DFT (r2SCAN) gives an O atom (bonded to 1 In and 2 Ga; 3.13 Å from the defect) at an O vacancy (charge 0; the missing O was bonded to 4 In; nearest metals In at 2.0 Å, In at 2.1 Å, In at 2.5 Å, In at 2.5 Å and Ga at 3.5 Å) in amorphous InGaZnO4 with a low mass density of 5.53 g cm⁻³ (remark: not checked against measurements; a learned potential made the glass; with the core hole its sign may differ) an O 1s XPS binding energy shift (initial-state approximation) referenced to the mean of all O sites in the defect-free film of 0.44 eV and an O 1s binding energy shift in the initial-state approximation, relative to the same atom without the defect of -0.27 eV.